Computed values

1. TlMgLi2 (space group Fm-3m), (110) surface plane, 9.4 Å thick film: GGA-PBE average DOS within approximately ±0.2 eV of the Fermi level 0.418 states/eV per atom
2. ZrHf2Se3Te3 (space group Cm), 2D form, 1L: GGA-PBE average DOS within approximately ±0.2 eV of the Fermi level 0.173 states/eV per atom
3. hcp Rh (space group P6_3/mmc): GGA-PBEsol average DOS within approximately ±0.2 eV of the Fermi level 1.610 states/eV per atom, mean carrier speed at the Fermi energy 4.123 10⁵ m/s
4. MnP-type NiSi, (001) surface plane, 5.5 Å thick film: LDA average DOS within approximately ±0.2 eV of the Fermi level 0.573 states/eV per atom
5. AgAl3 (space group Pm-3m), (111) surface plane, 4.7 Å thick film: PBE+D3 average DOS within approximately ±0.2 eV of the Fermi level 0.655 states/eV per atom
6. L10 PtNi, (110) surface plane, 9.5 Å thick film: LDA average DOS within approximately ±0.2 eV of the Fermi level 1.873 states/eV per atom, DOS spin polarization near EF -32.18 %, maximum spin magnetic moment on a single atom 0.611 μB
7. Al2In (space group P-3m1), (10-10) surface plane, 10.6 Å thick film: PBE+D3(BJ) average DOS within approximately ±0.2 eV of the Fermi level 0.430 states/eV per atom
8. TiNbN2 (space group I41/amd), (001) surface, 8.6 Å film: GGA-PBEsol average DOS within approximately ±0.2 eV of the Fermi level 0.512 states/eV per atom
9. Zr2HfN3 (space group C2/m), (010) surface plane, 9.6 Å thick film: GGA-PBEsol average DOS within approximately ±0.2 eV of the Fermi level 0.338 states/eV per atom
10. SrCo2P2 (space group I4/mmm), (101) surface, 3.5 Å film: r²SCAN (remark: doubtful) average DOS within approximately ±0.2 eV of the Fermi level 0.410 states/eV per atom, DOS spin polarization near EF -40.76 %
11. TiTaSi4 (space group Amm2), (010) surface, 7.1 Å film: GGA-PBE average DOS within approximately ±0.2 eV of the Fermi level 0.461 states/eV per atom
12. Cu (space group Fm-3m), (110) surface plane, 5.0 Å thick film: GGA-PBEsol (remark: doubtful) average DOS within approximately ±0.2 eV of the Fermi level 0.380 states/eV per atom
13. L10 FeNi: GGA-PBEsol average DOS within approximately ±0.2 eV of the Fermi level 0.627 states/eV per atom, mean carrier speed at the Fermi energy 4.597 10⁵ m/s, DOS spin polarization near EF -33.74 %, maximum spin magnetic moment on a single atom 2.561 μB; vs expt.: Fe0.5Ni0.5 (alloy, Fm-3m): ordered moment = 2.6 μB (for Fe, neutron diffraction and magnetometry)
14. VTiC2 (space group R-3m), (10-10) surface plane, 5.2 Å thick film: LDA average DOS within approximately ±0.2 eV of the Fermi level 0.578 states/eV per atom
15. NiCu6 (space group C2/m): r²SCAN average DOS within approximately ±0.2 eV of the Fermi level 0.409 states/eV per atom
16. PdPtSi2 (space group Pmn2_1), (010) surface plane, 16.7 Å thick film: RPBE average DOS within approximately ±0.2 eV of the Fermi level 0.368 states/eV per atom
17. SnNi3 (space group Pmmn), (100) surface plane, 4.3 Å thick film: GGA-PBE average DOS within approximately ±0.2 eV of the Fermi level 1.552 states/eV per atom
18. GaIn4Te5 (space group C2/m), (100) surface plane, 12.4 Å thick film: r²SCAN average DOS within approximately ±0.2 eV of the Fermi level 0.332 states/eV per atom
19. PbAg, slab cut parallel to the (110) plane, about 13 Å thick, with gold in place of the outermost silver: GGA-PBE average DOS within approximately ±0.2 eV of the Fermi level 0.454 states/eV per atom
20. B1 InN, (001) surface plane, 9.3 Å thick film: rev-vdW-DF2 (remark: doubtful) average DOS within approximately ±0.2 eV of the Fermi level 0.069 states/eV per atom
21. TaTiC (space group P3m1): GGA-PBE average DOS within approximately ±0.2 eV of the Fermi level 0.971 states/eV per atom, mean carrier speed at the Fermi energy 2.663 10⁵ m/s
22. L10 InMg: LDA average DOS within approximately ±0.2 eV of the Fermi level 0.383 states/eV per atom, mean carrier speed at the Fermi energy 13.01 10⁵ m/s
23. orthorhombic NiGe (space group Pnma), (100) surface, 10.8 Å film: GGA-PBE average DOS within approximately ±0.2 eV of the Fermi level 0.463 states/eV per atom
24. CdAgLi2, slab cut parallel to the (110) plane, about 9 Å thick, with mercury in place of the outermost silver: r²SCAN average DOS within approximately ±0.2 eV of the Fermi level 0.396 states/eV per atom
25. B2 RuAl (space group Pm-3m): GGA-PBEsol average DOS within approximately ±0.2 eV of the Fermi level 0.807 states/eV per atom, mean carrier speed at the Fermi energy 5.490 10⁵ m/s
26. In4Ba, slab cut parallel to the (100) plane, about 7 Å thick, with aluminum in place of the outermost indium: GGA-PBE (remark: doubtful) average DOS within approximately ±0.2 eV of the Fermi level 0.798 states/eV per atom
27. L12-ordered Pd3Co: AM05 average DOS within approximately ±0.2 eV of the Fermi level 1.703 states/eV per atom, DOS spin polarization near EF -69.77 %, maximum spin magnetic moment on a single atom 2.073 μB; vs expt.: Pd3Co (phase not stated): ordered moment = 2 μB (for Co, neutron diffraction)
28. Ca2P (space group R-3m), (10-11) surface, 10.6 Å film: r²SCAN average DOS within approximately ±0.2 eV of the Fermi level 0.462 states/eV per atom
29. CuO (space group P42/mmc), (101) surface, 7.7 Å film: LDA average DOS within approximately ±0.2 eV of the Fermi level 0.723 states/eV per atom
30. fluorite-type CoSi2, (110) surface plane, 3.8 Å thick film: GGA-PBE average DOS within approximately ±0.2 eV of the Fermi level 0.637 states/eV per atom
31. Ir2CeP2 (space group P4/nmm), (100) surface plane, 8.2 Å thick film: GGA-PBEsol average DOS within approximately ±0.2 eV of the Fermi level 1.157 states/eV per atom
32. HfZrS2Te2 (space group Pm), sheet, 2 layers: LDA average DOS within approximately ±0.2 eV of the Fermi level 0.216 states/eV per atom